DFT results

* fluorinated (110) face of rutile-phase GeO<sub>2</sub> carrying 5.6 terminal and 5.6 bridging fluorine atoms per square nanometer: HSE06 ΔSCF on r2SCAN+rVV10 geometries (remark: its lab check passed, but had no case like this) vacuum-referenced O 1s XPS binding energy of the interior component at a depth of roughly 6 Å (calibrated to a single measured peak) 539.41 eV
* clean Si(100)-p(2×2) with buckled dimers, O atom (in C5O5W; bonded to C, and to Si of the surface) of reacted W(CO)6 (split into C5O5W (on Si) and CO (on Si)), adsorbed at an areal density of 0.85/nm²: r2SCAN ΔSCF on r2SCAN+rVV10 geometries (remark: its lab check passed, but had no case like this; other products may be lower) O 1s XPS peak position on a binding-energy scale zeroed at the adsorbate-free surface's vacuum level and calibrated with one measured line 538.61 eV
* am-InGaZnO<sub>4</sub> with a surface OH concentration of 6.9 per nm², surface O atom (bonded to Zn and Ga, and to C of the adsorbate; 0.4 Å below the adsorbate-free surface's top heavy atom) beside intact adsorbed CF2, adsorbed at an areal density of 0.86/nm²: PBEsol ΔSCF on r2SCAN+rVV10 geometries (remark: its lab check passed, but had no case like this; one small patch, and a learned potential made the glass; the surface is metastable, as it has a lower form; a bond of the surface opens) O 1s XPS peak position on a binding-energy scale zeroed at the adsorbate-free surface's vacuum level and calibrated with one measured line 536.79 eV, O 1s CLS relative to the substrate component 2.15 eV
* surface-hydroxylated m-HfO<sub>2</sub>(-111) (2.3 OH_t and 2.3 OH_br per nm²), surface O atom (bonded to 2 Hf, and to C of the adsorbate; 0.4 Å below the adsorbate-free surface's top heavy atom) beside reacted CF2 (split into CHF (with H from the slab, on O) and F (on Hf)), adsorbed at an areal density of 0.76/nm²: r2SCAN ΔSCF on r2SCAN+rVV10 geometries (remark: its lab check passed, but had no case like this; other products may be lower; less sure, as electrons probably drifted into a level that the hole pulls down) O 1s XPS peak position on a binding-energy scale zeroed at the adsorbate-free surface's vacuum level and calibrated with one measured line 538.94 eV, O 1s CLS relative to the substrate component 3.74 eV, ΔBE_final(O 1s) vs. substrate peak 1.37 eV
* a-SiO<sub>2</sub> (4.1 F/nm²), surface O atom (bonded to 2 Si, and to Al of the adsorbate; 0.9 Å below the adsorbate-free surface's top heavy atom) beside reacted AlMe2Cl (split into CH3AlCl (on O) and CH3 (on Si)), adsorbed at an areal density of 0.69/nm²: r2SCAN ΔSCF on r2SCAN+rVV10 geometries (remark: its lab check passed, but had no case like this; one small patch, and a learned potential made the glass; the surface is metastable, as it has a lower form; other products may be lower) O 1s XPS peak position on a binding-energy scale zeroed at the adsorbate-free surface's vacuum level and calibrated with one measured line 539.99 eV, O 1s CLS relative to the substrate component 1.19 eV, O 1s XPS shift due to initial-state effects, measured from the substrate's own peak 1.35 eV, ΔBE_final(O 1s) vs. substrate peak -0.16 eV
* am-Al<sub>2</sub>O<sub>3</sub> with a surface OH concentration of 7.2 per nm², surface O atom (bonded to H and 2 Al, and to Hf of the adsorbate; donating an H bond to O; 1.3 Å below the adsorbate-free surface's top heavy atom) beside intact adsorbed HfI4, adsorbed at an areal density of 0.90/nm²: HSE06 ΔSCF on r2SCAN+rVV10 geometries (remark: its lab check passed, but had no case like this; one small patch, and a learned potential made the glass; the surface is metastable, as it has a lower form; a bond of the surface opens) O 1s XPS peak position on a binding-energy scale zeroed at the adsorbate-free surface's vacuum level and calibrated with one measured line 537.17 eV, O 1s CLS relative to the substrate component 1.17 eV
* bare (111) surface of cubic bixbyite Y<sub>2</sub>O<sub>3</sub>, surface O atom (bonded to 4 Y; 1.6 Å below the surface's top heavy atom; one of 12 alike): PBEsol ΔSCF on r2SCAN+rVV10 geometries (remark: its lab check passed, but had no case like this) O 1s BE (vs. E<sub>vac</sub>, one-point calibration to experiment) 533.79 eV, O 1s CLS relative to the substrate component -0.26 eV
* Al<sub>2</sub>O<sub>3</sub>/4H-SiC(0001), mean line of the regular O atoms inside the amorphous Al2O3 in a stack: r2SCAN ΔSCF on HSE06 geometries (remark: one small model of the interface) binding energy of the oxygen 1s core level from the top of the 4H-SiC valence band, calibrated using one experimental line 530.97 eV
* amorphous HfO2 between TiN(001) electrodes with 5.2 more O per nm², added O atom (bonded to 2 Hf at 1.88 to 1.95 Å with an angle of 137°; 4.3 Å into the amorphous HfO2 from the electrode's outer plane) at interstitial O (4.3 Å into the amorphous HfO2 from the electrode's outer plane) in a stack: LAK ΔSCF on r2SCAN geometries (remark: atoms' shifts narrowly missed their lab check; one small model of the interface; the stack has a lower, rebuilt form; includes a wider rearrangement of the stack; atoms move off their sites; the oxide's binding energies are probably too high) O 1s core-level binding energy referenced to E<sub>F</sub> and calibrated against one experimental peak 529.54 eV
* Mo(110)–amorphous Al<sub>2</sub>O<sub>3</sub>–Mo(110) junction with O added at an areal density of 6.2 nm⁻², O atom (bonded to 3 Al at 1.77 to 1.87 Å; 4.7 Å into the amorphous Al2O3 from the electrode's outer plane) in a stack: LAK ΔSCF on r2SCAN geometries (remark: atoms' shifts narrowly missed their lab check; one small model of the interface; the stack has a lower, rebuilt form; the oxide's binding energies are probably too high) O 1s core-level binding energy referenced to E<sub>F</sub> and calibrated against one experimental peak 532.07 eV
* distorted form of the adsorbate-free c-TaN(100) surface, O atom (in OH; bonded to H, and to Ta of the surface) of reacted acetic acid (split into C2H3O (on Ta) and OH (on Ta)), adsorbed at an areal density of 0.65/nm²: r2SCAN ΔSCF on r2SCAN+rVV10 geometries (remark: its lab check passed, but had no case like this; the thin slab distorts; the surface is metastable, as it has a lower form; the slab is probably too thin, so it may be 0.4 eV off; other products may be lower) O 1s core-level binding energy relative to E<sub>F</sub> (calibrated against one experimental peak) 531.41 eV
* gaseous methanol (MeOH), O atom (bonded to H and C), molecule in vacuo: PBEsol ΔSCF on r2SCAN+rVV10 geometries O 1s BE (vs. E<sub>vac</sub>, one-point calibration to experiment) 539.18 eV, XPS chemical shift of O 1s vs. O bonded to 2 H in H<sub>2</sub>O(g) -0.72 eV
* Mo(110) slab with a p(2×1) array of O adatoms in threefold-coordinated hollows (½ monolayer), O atom (in OH; bonded to H, and to 3 Mo of the surface; one of 2 alike) of reacted H2O2 (split into 2 × OH (on Mo)), adsorbed at an areal density of 0.89/nm²: RPBE ΔSCF on r2SCAN+rVV10 geometries (remark: other products may be lower) O 1s core-level binding energy relative to E<sub>F</sub> (calibrated against one experimental peak) 532.09 eV
* clean Rh(111), O atom (in C4O4W; bonded to C; one of 3 alike) of reacted W(CO)6 (split into C4O4W (on Rh) and 2 × CO (on Rh)), adsorbed at an areal density of 1.01/nm²: r2SCAN ΔSCF on r2SCAN+rVV10 geometries (remark: its lab check passed, but had no case like this; other products may be lower; a charge-transfer final state, so the main line may lie higher) O 1s core-level binding energy relative to E<sub>F</sub> (calibrated against one experimental peak) 531.85 eV
* bare tetragonal SrTiO3(001), TiO2-ended: r2SCAN ΔSCF on r2SCAN+rVV10 geometries (remark: its lab check passed, but had no case like this; the real surface's full reconstruction is left out) vacuum-referenced O 1s XPS binding energy of the interior component at a depth of roughly 4 Å (calibrated to a single measured peak) 534.15 eV
* a-HfO<sub>2</sub>/a-SiO<sub>2</sub> capacitor with TiN(001) top and bottom electrodes and an extra 1.7 O atoms per nm², O atom (bonded to 3 Hf at 2.02 to 2.12 Å; 4.2 Å into the amorphous HfO2 from the electrode's outer plane) in a stack: LAK ΔSCF on r2SCAN geometries (remark: atoms' shifts narrowly missed their lab check; one small model of the interface; the oxide's binding energies are probably too high) O 1s core-level binding energy referenced to E<sub>F</sub> and calibrated against one experimental peak 531.60 eV
* TiN(001)/m-ZrO<sub>2</sub>(010)/TiN(001) (+5.5 O/nm²), O atom (bonded to 1 Ti at 1.77 Å and 1 Zr at 1.99 Å with an angle of 143°; 3.9 Å from the defect's centre; 1.8 Å into the monoclinic ZrO2(010) from the electrode's outer plane) at Al on Zr's site (3.4 Å into the monoclinic ZrO2(010) from the electrode's outer plane) in a stack: r2SCAN ΔSCF (remark: atoms' shifts narrowly missed their lab check; one small model of the interface; includes a wider rearrangement of the stack; atoms move off their sites; the oxide's binding energies are probably too high) O 1s core-level binding energy referenced to E<sub>F</sub> and calibrated against one experimental peak 529.61 eV
* Ru(0001) slab with an ordered (2×2) overlayer of O adatoms in threefold hcp positions (¼ monolayer), surface O atom (bonded to 2 Ru, and to Hf of the adsorbate; 0.5 Å above the adsorbate-free surface's top heavy atom) beside intact adsorbed HfBr4, adsorbed at an areal density of 0.99/nm²: r2SCAN ΔSCF on r2SCAN+rVV10 geometries (remark: its lab check passed, but had no case like this; partly dissociated, with a bond stretched by over 18%; a bond of the surface opens) O 1s core-level binding energy relative to E<sub>F</sub> (calibrated against one experimental peak) 529.96 eV
* TiN(111), with a full layer of O in the places of the next N, and H on one O in three, surface O atom (bonded to 3 Ti; 0.1 Å below the adsorbate-free surface's top heavy atom) beside the adsorbed product of the step O-H* + MoO2Cl2 → O-MoO2Cl* + HCl, coverage 1.08 per nm²: RPBE ΔSCF on r2SCAN+rVV10 geometries (remark: its lab check passed, but had no case like this; an idealized termination; the product may have lower forms) O 1s core-level binding energy relative to E<sub>F</sub> (calibrated against one experimental peak) 530.00 eV
* a-Si<sub>3</sub>N<sub>4</sub> with 4.3 NH<sub>2</sub>/nm² and 4.3 NH/nm², O atom (in C6MoO6; bonded to C; 5.1 Å above the adsorbate-free surface's top heavy atom) of reacted Mo(CO)6 (turned into C6H2MoNO6 (with NH2 from the slab, on Si)), adsorbed at an areal density of 0.86/nm²: HSE06 ΔSCF on r2SCAN+rVV10 geometries (remark: its lab check passed, but had no case like this; one small patch, and a learned potential made the glass; the surface is metastable, as it has a lower form; other products may be lower) O 1s XPS peak position on a binding-energy scale zeroed at the adsorbate-free surface's vacuum level and calibrated with one measured line 536.80 eV
* Ir(111)-(2×2) with 0.25 ML of O in fcc sites, surface O atom (bonded to 3 Ir, and to Si of the adsorbate; 0.2 Å above the adsorbate-free surface's top heavy atom) beside reacted SiMe3Cl (split into C3H9Si (on O) and Cl (on Ir)), adsorbed at an areal density of 0.98/nm²: r2SCAN ΔSCF on r2SCAN+rVV10 geometries (remark: its lab check passed, but had no case like this; other products may be lower) O 1s core-level binding energy relative to E<sub>F</sub> (calibrated against one experimental peak) 530.58 eV
* gaseous ozone (O3), O atom (bonded to 2 O), molecule in vacuo: PBEsol ΔSCF on r2SCAN+rVV10 geometries O 1s BE (vs. E<sub>vac</sub>, one-point calibration to experiment) 547.25 eV, XPS chemical shift of O 1s vs. O bonded to 2 H in H<sub>2</sub>O(g) 7.35 eV
* gaseous 2,2,6,6-tetramethyl-3,5-heptanedione (enol) (Hthd), O atom (bonded to H and C; donating an H bond to O), molecule in vacuo: PBEsol ΔSCF on r2SCAN+rVV10 geometries O 1s BE (vs. E<sub>vac</sub>, one-point calibration to experiment) 538.34 eV, XPS chemical shift of O 1s vs. O bonded to 2 H in H<sub>2</sub>O(g) -1.56 eV